First-principles data

compound  symmetry  system  functional  result  lab value
Lu7GeNb7WO32  P1  -  r²SCAN  ρ 7.65 g/cm³; decomposition energy ΔEd (compound minus competing phases) 32 meV per atom; atomization energy per atom 6.93 eV per atom  -
vanadyl phosphate (VO(PO4))  P4/n  -  r2SCAN+rVV10  ρ 3.51 g/cm³; decomposition energy ΔEd (compound minus competing phases) -80 meV per atom; atomization energy per atom 5.72 eV per atom  -
YHfSb  P4/nmm  -  r²SCAN  ρ 8.61 g/cm³; decomposition energy ΔEd (compound minus competing phases) 81 meV per atom; atomization energy per atom 5.19 eV per atom; total density of states (TDOS) at EF 0.79 per eV per atom  -
BeAl4B2O10  Pc  no spin  r²SCAN  ρ 3.72 g/cm³; atomization energy per atom 6.50 eV per atom  -
LiGdCd10O8S4  P1  -  r²SCAN  ρ 5.98 g/cm³; decomposition energy ΔEd (compound minus competing phases) 143 meV per atom; atomization energy per atom 3.38 eV per atom  -
Mo5Sb2P4  P-6m2  -  r²SCAN  ρ 7.20 g/cm³; decomposition energy ΔEd (compound minus competing phases) 51 meV per atom; atomization energy per atom 4.72 eV per atom; total density of states (TDOS) at EF 0.53 per eV per atom  -
Sc2TeS2  Immm  -  r²SCAN  ρ 3.71 g/cm³; decomposition energy ΔEd (compound minus competing phases) 20 meV per atom; atomization energy per atom 5.17 eV per atom  -
K2Li2BaNiAs2S2  Pmma  -  r²SCAN  ρ 3.52 g/cm³; decomposition energy ΔEd (compound minus competing phases) 53 meV per atom; atomization energy per atom 3.47 eV per atom  -
dinitrogen tetroxide (N2O4)  P2_1/c  -  r2SCAN+rVV10  ρ 2.09 g/cm³; decomposition energy ΔEd (compound minus competing phases) -63 meV per atom; atomization energy per atom 3.73 eV per atom  N2O4 (solid, Im-3): density = 1.979 g/cm³ (78 K)
LiVO2(OH)2  P2_1  -  r2SCAN+D4  ρ 2.48 g/cm³; decomposition energy ΔEd (compound minus competing phases) 47 meV per atom  -
Ag2In2Te3S  C2  -  r2SCAN+rVV10  ρ 5.79 g/cm³; decomposition energy ΔEd (compound minus competing phases) 22 meV per atom; atomization energy per atom 3.15 eV per atom  -
LiAg2VS4  I-4  -  r2SCAN+rVV10  ρ 3.96 g/cm³; decomposition energy ΔEd (compound minus competing phases) 18 meV per atom; atomization energy per atom 3.87 eV per atom  -
half-Heusler CuCdSb  -  -  PBEsol  ρ 8.07 g/cm³; decomposition energy ΔEd (compound minus competing phases) 1 meV per atom; total density of states (TDOS) at EF 0.30 per eV per atom  -
Li2MgNi2  R-3m  -  PBEsol  ρ 4.08 g/cm³; decomposition energy ΔEd (compound minus competing phases) 168 meV per atom; total density of states (TDOS) at EF 0.65 per eV per atom  -
Sr2CaF6  P-3m1  -  r2SCAN+rVV10  ρ 4.03 g/cm³; decomposition energy ΔEd (compound minus competing phases) 11 meV per atom; atomization energy per atom 5.54 eV per atom  -
Li3Cu  Fm-3m  -  PBEsol  ρ 2.38 g/cm³; total density of states (TDOS) at EF 0.39 per eV per atom  -